Computed values

Lu7AgGe4O20 [P1], (010) surface by r²SCAN -> surface energy σ 1.04 J/m2
orthorhombic NbW3Mo2 [Imma, no. 74], (110) face by r²SCAN -> surface energy σ 3.52 J/m2
MgNi4As2 [P42/mnm], (301) surface, no spin by r²SCAN -> surface energy σ 1.22 J/m2
thortveitite-type In2Ge2O7 [C2/m], (110) surface by r²SCAN+rVV10 -> surface energy σ 1.14 J/m2
cubic arsenious sulfide [Ia-3, no. 206], (211) face by r²SCAN+rVV10 -> surface energy σ 0.37 J/m2
orthorhombic Pd2RhTe2Se [Pnma, no. 62], (112) face by PBEsol (remark: perhaps lowered by a distortion) -> surface energy σ 0.55 J/m2
D022 titanium trialuminide [I4/mmm, no. 139], (112) face by r²SCAN -> surface energy σ 1.62 J/m2
rhombohedral Bi6SeO12 [R-3, no. 148], (21-34) face by r²SCAN -> surface energy σ 0.37 J/m2
orthorhombic CaVO3 [Pnma], (100) surface by r²SCAN -> surface energy σ 1.08 J/m2
cubic Sc3Ta3Ru8Sn2 [Pm-3m, no. 221], (211) face by r²SCAN+rVV10 -> surface energy σ 2.87 J/m2
triclinic TlFe(CO3)(SeO3) [P1, no. 1], (01-1) face by r²SCAN+U+rVV10 (remark: may be polar) -> surface energy σ 0.29 J/m2
rhombohedral Cs6SnO [R3m, no. 160], (11-23) face by r²SCAN+rVV10 -> surface energy σ 0.18 J/m2
tetragonal Nd4Si2O7Te2Se [I41/amd, no. 141], (101) face, alt. termination by r²SCAN -> surface energy σ 0.83 J/m2
GaAl2Sb3 [Pmn21], (011) surface by r²SCAN+rVV10 -> surface energy σ 0.81 J/m2
tetragonal Fe4B [P-421c, no. 114], (221) face by r²SCAN -> surface energy σ 2.36 J/m2
α-quartz-type beryllium difluoride, (20-21) face by r²SCAN+rVV10 -> surface energy σ 0.93 J/m2
tetragonal silver antimony ditelluride [P4/mmm, no. 123], (001) face by r²SCAN+rVV10 -> surface energy σ 0.33 J/m2
tetragonal V3W2Re2Os2Al [I4/mmm, no. 139], (101) face by r²SCAN -> surface energy σ 3.31 J/m2
BaNiCu4 [P-6m2], (11-21) surface, no spin by r²SCAN -> surface energy σ 0.92 J/m2
orthorhombic Ac3Cu4Si4 [Immm, no. 71], (017) face by r²SCAN -> surface energy σ 0.99 J/m2
rhombohedral CdSc2SeS3 [R-3m, no. 166], (01-12) face by r²SCAN+rVV10 -> surface energy σ 0.78 J/m2
monoclinic Y2MgNiO6 [P21/c, no. 14], (11-2) face, treated as non-magnetic by r²SCAN -> surface energy σ 1.58 J/m2
orthorhombic Rh4GeB [Pnma, no. 62], (001) face by r²SCAN -> surface energy σ 1.65 J/m2
orthorhombic Sc2NiGe6 [Cmmm, no. 65], (100) face, treated as non-magnetic by r²SCAN -> surface energy σ 1.07 J/m2
cubic Ti5Os8Sn3 [Pm-3m, no. 221], (100) face by r²SCAN+rVV10 -> surface energy σ 3.11 J/m2
monoclinic MnAl2O5 [C2/c, no. 15], (11-2) face by r²SCAN -> surface energy σ 1.71 J/m2
rhombohedral Hf6N [R-3, no. 148], (2-1-13) face by r²SCAN -> surface energy σ 2.00 J/m2
LiCrF6 [R-3], (11-1) surface by r²SCAN+U -> surface energy σ 0.18 J/m2
Bi2Si2O7 [C2/m], (010) surface by r²SCAN -> surface energy σ 0.47 J/m2
FeIr2 [Immm], (001) surface by r²SCAN -> surface energy σ 2.70 J/m2
CuAlBPN4 [I-4], (110) surface by r²SCAN (remark: may be polar) -> surface energy σ 2.22 J/m2
monoclinic AgCu4ZnO8 [Cm, no. 8], (11-1) face by r²SCAN -> surface energy σ 0.78 J/m2